First-principles data

We ran PBE on HfSnS4 (space group Pc) and found that its average of the 7 shortest interatomic distances from the Sn site is 2.708 Å.